Formula & Symmetry & Case & Method & Result \\
\hline
Co1 Ir2 & C2/m, no. 12 & (001) surface, 12.0 Å thick layer & LDA & work function 5.19 eV \\
SnPtS2Se2 & C2/m & sheet, 2 layers & r²SCAN+D3(BJ) & electron affinity 5.03 eV \\